Simulation summary

| crystal | case | functional | remark | result |
|---|---|---|---|---|
| OH-terminated m-HfO2(-111) (terminal OH: 2.3 nm⁻², bridging OH: 2.3 nm⁻²) | surface O atom (bonded to Hf, and to Si of the adsorbate; 0.1 Å above the adsorbate-free surface's top heavy atom) beside reacted SiMeCl3 (split into CH3Cl2Si (on Hf and O) and Cl (on Hf)), areal coverage of 0.76 per square nanometer | r2SCAN ΔSCF on r2SCAN+rVV10 geometries | its lab check passed, but had no case like this; other products may be lower | core-level O 1s binding energy (from the vacuum level of the adsorbate-free surface, calibrated to one measured line) 535.97 eV; core-level O 1s binding-energy shift (relative to the substrate's own line) 0.77 eV; initial-state part of the O 1s shift (relative to the substrate's own line) 0.03 eV; final-state (screening) part of the O 1s shift (relative to the substrate's own line) 0.74 eV |
| beta-Si3N4 | B_Si–V_N complex, at the N site with 3 Si neighbors (average distance 1.73 Å), spin moment 0 μB in the 0 charge state and 1 μB in the -1 charge state | hybrid DFT (HSE06) | one charge is never the lowest (negative U) | mass-weighted displacement ΔQ between the charge states (0/-1) 1.75 amu^½ Å; largest displacement of an atom between the charge states (0/-1) 0.22 Å |